DFT results

Task: estimate the HSE12s+SOC result for a 2D sheet of HfSeH₂ [R3̄m] (3 layers).
Answer: E_vac − E_CBM 4.62 eV

Task: estimate the r2SCAN result for a ZrHgS₂(100) slab [C2/c] (12.4 Å film) (remark: doubtful).
Answer: E_vac − E_CBM 5.09 eV

Task: estimate the r2SCAN result for a SrLaCuTe₃(010) slab [P2₁/m] (8.7 Å film).
Answer: E_vac − E_CBM 3.17 eV

Q: What does LDA give for the (110) surface of zinc-blende CdSe [F-43m] (8.6 Å film)?
A: The E_vac − E_CBM is 4.44 eV.
Experiment gives CdSe (P63mc) an electron affinity of 4.95 eV (approximate value).

Task: estimate the HSE06 result for a Cu₂HfS₂Se(001) slab [C2/m] (6.6 Å film).
Answer: E_vac − E_CBM 3.42 eV

Task: estimate the HSE06 result for a Mg₂Cd₂S₃Te(112̄0) slab [P3m1] (8.4 Å film).
Answer: E_vac − E_CBM 3.40 eV

Task: estimate the MS1 result for the (010) surface of Ag2TeS2Se [Cmc21] (8.4 Å film).
Answer: E_vac − E_CBM 3.86 eV

Q: What does HSE06 give for an aluminium antimonide(100) slab [P4₂/mnm] (15.0 Å film)?
A: The E_vac − E_CBM is 4.61 eV.
Measurements on AlSb (zincblende, F-43m) find an electron affinity of 3.64 eV (298 K).